DFT results

Calculations on CaPd3 in P63/mmc with r²SCAN yield a cell volume per atom of 17.3 Å³/atom.
Calculations on Cu4Lu2La in Immm with r²SCAN yield a cell volume per atom of 20.2 Å³/atom.